Calculated properties

W2NCl8 [P-1], S-on-Cl substitution (site 4 of 4), sublattice concentration 1/24 | r²SCAN+rVV10 (remark: doubtful: the average over energy may be far from the value at the Fermi level itself, and can even change the other way) | density of states within about 0.4 eV of the Fermi energy 0.383 states/eV per atom
Nb2CuCS2 [P3m1], neutral Cu antisite on the S site (6-fold site), 24-atom supercell, elemental reference states | DFT (PBEsol) | formation energy E_f 2.8 eV
Ge2VF8 [C2/m], neutral F vacancy (next to 1 Ge and 1 V), 33-atom cell | rVV10 | calculated width of the largest electronic gap close to E_F 1.222 eV | calculated E_LUMO − E_HOMO 0.000 eV
Ru7Co [P-6m2], (11-20)-oriented surface, 4.0 Å thick | DFT-LDA | density of states within about 0.2 eV of the Fermi energy 1.508 states/eV per atom | spin polarization ratio near the Fermi energy -1.93 % | largest on-site spin moment 1.446 μ_B
SrSnP2O8 [C2/m], Si substituting for P, 1 in 6 | hybrid DFT (HSE06) | calculated width of the largest electronic gap close to E_F 3.618 eV | calculated E_LUMO − E_HOMO 2.249 eV | total spin magnetic moment of the cell 1 μ_B | largest on-site spin moment 0.724 μ_B [measured: undoped SrSnP2O8 (phase not stated): optical gap 3.76 eV (UV absorption edge, UV-Vis absorption)]
Sn5Se5S [C2/m], (100)-oriented surface, 12.2 Å thick | DFT (r2SCAN) | WF 5.3 eV
RuOsTe4 [P2/m], (110)-oriented surface, 6.4 Å thick | SG4 (remark: doubtful: it includes the strain energy of another functional's geometry) | specific surface energy 0.8 J/m2
MgSnIn4S8 [R3m], Tl-on-In substitution (4-fold site), sublattice concentration 1/8 | DFT (r2SCAN) | cell length a 7.825 Å | unit-cell edge length c 19.18 Å | average distance from the impurity site to the 4 nearest atoms 2.798 Å | atomic volume change ΔΩ/Ω_0 2.033 %
Pb3SnSe4 [C2/m] | DFT (r2SCAN) | calculated energy gap 0.3 eV
Au2Cu3 [R-3m], (0001) surface, 3.6 Å film | hybrid DFT (HSE06) | calculated energy gap 0.0 eV
InAl2PSb2 [Imm2] | MS-PBEl (remark: doubtful) | m_e* 0.21 m0
TiHfNbC3 [I4mm], (110) surface, 6.7 Å film | DFT (r2SCAN) | density of states within about 0.2 eV of the Fermi energy 0.260 states/eV per atom
NbMo2Pt2Si6 [Cm] | r²SCAN+SOC | calculated energy gap 0.0 eV
YPdAs [Pnma] | DFT (PBEsol) | cell volume per atom 19 A^3/atom
CoCl3 [C2/m], 2D slab, 3 layers thick | HLE17 | VBM depth below vacuum 8.9 eV
HfSnS4 [C2/m], neutral interstitial Hf, 36-atom supercell, elemental reference states | HSE06+D3(BJ) (remark: doubtful: it includes the strain energy of another functional's geometry) | formation energy E_f -3.2 eV
Rb2PdF2Cl2 [Cmmm] | r²SCAN+D3(BJ)-ATM | calculated E_LUMO − E_HOMO 1.849 eV
Ta4Nb5 [I4/mmm] | OFR2 | density of states within about 0.2 eV of the Fermi energy 1.446 states/eV per atom
La5IrGa2 [Pbam], (100) surface, 7.9 Å film | HSE12s | WF 2.5 eV
CuAu3Ag2Zn8 [Pm] | DFT (PBEsol) (remark: doubtful: the cells may differ in a second way, such as a distortion that only some of them made, so their differences needn't come from the stated change) | energy of mixing ΔE_mix (reference states: Au2AgZn4 and Cu2AgZn4, both in space group R-3m) 8.599 meV atom⁻¹
CuAlGe [F-43m] | DFT (r2SCAN) | density of states within about 0.2 eV of the Fermi energy 0.235 states/eV per atom | avg. Fermi velocity v_F 10.04 10⁵ m/s
La12Y3Sc [P4/mmm], neutral La vacancy (site 3 of 5), 32-atom cell | vdW-DF-cx | density of states within about 0.4 eV of the Fermi energy 1.517 states/eV per atom
Au2CuSn3 [C2/m], (100)-oriented surface, 6.5 Å thick | DFT (PBEsol) | density of states within about 0.2 eV of the Fermi energy 0.444 states/eV per atom
Ni2TeSe3, neutral Te vacancy in a sheet, 36-atom cell | DFT (PBEsol) | density of states within about 0.4 eV of the Fermi energy 0.429 states/eV per atom
RbMnP [P4/nmm] | DFT (r2SCAN) (remark: doubtful) | magnetic moment 0.8 Bohr magnetons per atom
ordered Nb2.5Ta0.5Ge2 [P4/m] | SevenNet-l3i5 (machine-learned potential) | bulk elastic modulus 163 GPa
Al6P3As2Sb [Pm], Pb-on-Al substitution (site 6 of 6), sublattice concentration 1/12 | DFT (PBEsol) (remark: doubtful) | total spin magnetic moment of the cell 0.333 μ_B | largest on-site spin moment 0.036 μ_B
Sc3Ag2Ga4 [C2/m], (001)-oriented surface, 21.8 Å thick | BEEF-vdW | WF 4.2 eV
ordered HfTaSe3.5Te0.5 [Pm], neutral vacancy on the Se sublattice (site 3 of 7), calculated in a cell of 24 atoms | HISS | density of states within about 0.4 eV of the Fermi energy 0.133 states/eV per atom
Ag4Zn2Sn2S2Te5I [P1], two solute atoms near each other | hybrid DFT (HSE06) (remark: doubtful: it includes the strain energy of another functional's geometry) | pair interaction energy (negative = attractive) -0.763 eV
ordered In0.5Al0.5S [C2], (100)-oriented surface, 10.0 Å thick | HSEsol | EA 3.1 eV
BaMgY2O5 [Immm], (100)-oriented surface, 3.8 Å thick | SevenNet-0 (machine-learned potential) | specific surface energy 1.0 J/m2